Computed values

[r²SCAN] Co5GaSi2Zn2 (space group P4mm, no. 99): largest atomic moment = 0.67 μB, magnetisation = 0.00 T, size of the spin polarisation at Fermi level = 0.00 %, lead of parallel spins over the best other order = -13 meV per magnetic atom